## isolated neutral Sr–Te diatomic system, lowest state found, V(r)/(Z_1Z_2e²/4πε_0r)
scalar-relativistic r2SCAN results
remark: not checked against measurements
screening function of the repulsive pair potential at 2.2 Å: 2.16e-05
screening function of the repulsive pair potential at 2.4 Å: -0.000163
screening function of the repulsive pair potential at 2.6 Å: -0.000262

## an isolated pair of neutral Mg and Br atoms, lowest electronic state found, the interaction energy over the bare nuclei's repulsion
scalar-relativistic r2SCAN results
remark: not checked against measurements
screening function of the repulsive pair potential at 1.2 Å: 0.00709
screening function of the repulsive pair potential at 1.3 Å: 0.00521
screening function of the repulsive pair potential at 1.4 Å: 0.00365
screening function of the repulsive pair potential at 1.5 Å: 0.00239
screening function of the repulsive pair potential at 1.6 Å: 0.00139
screening function of the repulsive pair potential at 1.8 Å: 3.68e-05

## isolated neutral B–Pb diatomic system, lowest state found, V(r)/(Z_1Z_2e²/4πε_0r)
scalar-relativistic r2SCAN results
remark: not checked against measurements
screening function of the repulsive pair potential at 0.2 Å: 0.221
screening function of the repulsive pair potential at 0.25 Å: 0.172
screening function of the repulsive pair potential at 0.3 Å: 0.136
screening function of the repulsive pair potential at 0.35 Å: 0.108
screening function of the repulsive pair potential at 0.4 Å: 0.0869
screening function of the repulsive pair potential at 0.45 Å: 0.0710

## an isolated pair of neutral Ti and Sr atoms, lowest electronic state found, the interaction energy over the bare nuclei's repulsion
scalar-relativistic r2SCAN results
remark: not checked against measurements
screening function of the repulsive pair potential at 0.25 Å: 0.184
screening function of the repulsive pair potential at 0.3 Å: 0.145
screening function of the repulsive pair potential at 0.35 Å: 0.117
screening function of the repulsive pair potential at 0.4 Å: 0.0920
screening function of the repulsive pair potential at 0.45 Å: 0.0734
screening function of the repulsive pair potential at 0.5 Å: 0.0598

## isolated neutral Mg–Zn diatomic system, lowest state found, V(r)/(Z_1Z_2e²/4πε_0r)
scalar-relativistic r2SCAN results
remark: not checked against measurements
screening function of the repulsive pair potential at 3 Å: -3.99e-05

## isolated neutral Mn–As diatomic system, lowest state found, V(r)/(Z_1Z_2e²/4πε_0r)
scalar-relativistic r2SCAN results
remark: not checked against measurements
screening function of the repulsive pair potential at 1.2 Å: 0.00412
screening function of the repulsive pair potential at 1.3 Å: 0.00282
screening function of the repulsive pair potential at 1.4 Å: 0.00186
screening function of the repulsive pair potential at 1.5 Å: 0.00116
screening function of the repulsive pair potential at 1.6 Å: 0.000665
screening function of the repulsive pair potential at 1.8 Å: 5.98e-05

## an isolated pair of neutral Sb and Re atoms, lowest electronic state found, the interaction energy over the bare nuclei's repulsion
scalar-relativistic r2SCAN results
remark: not checked against measurements; lacks spin-orbit coupling, which matters here
screening function of the repulsive pair potential at 1.1 Å: 0.00384
screening function of the repulsive pair potential at 1.2 Å: 0.00273
screening function of the repulsive pair potential at 1.3 Å: 0.00194
screening function of the repulsive pair potential at 1.4 Å: 0.00139
screening function of the repulsive pair potential at 1.5 Å: 0.000971
screening function of the repulsive pair potential at 1.6 Å: 0.000664

## an isolated pair of neutral Nb and Bi atoms, lowest electronic state found, the interaction energy over the bare nuclei's repulsion
scalar-relativistic r2SCAN results
remark: not checked against measurements; lacks spin-orbit coupling, which matters here
screening function of the repulsive pair potential at 1.8 Å: 0.000402
screening function of the repulsive pair potential at 2 Å: 0.000136
screening function of the repulsive pair potential at 2.2 Å: -1.81e-05
screening function of the repulsive pair potential at 2.4 Å: -8.8e-05